{"compound": "Cl-terminated Si(111) (one Cl per surface Si atom)", "system": "one impact of a neutral 50 eV Ar atom, incident along the normal, aimed at a point 0.1 Å from the highest Si atom, on a line that passes 0.10 Å from Cl 2.1 Å above the top and 0.10 Å from Si at the top, slab at 0 K, at the moment of the greatest force on the projectile", "method": "r²SCAN", "remark": "not checked against measurements; one trajectory, not a mean", "potential energy U, with U = 0 for the slab at rest and the projectile infinitely far away [eV]": 26.82}
{"compound": "reconstructed bare β-Si3N4(0001)", "system": "one impact of a neutral 15 eV Ar atom, incident along the normal, aimed at a point 0.1 Å from the middle of the widest gap between the top atoms, on a line that passes 0.24 Å from N 1.7 Å below the top and 1.54 Å from Si 1.9 Å below the top, slab at 0 K, at the moment of the greatest force on the projectile", "method": "PBEsol on r²SCAN geometries", "remark": "not checked against measurements; one trajectory, not a mean", "potential energy U, with U = 0 for the slab at rest and the projectile infinitely far away [eV]": 5.79}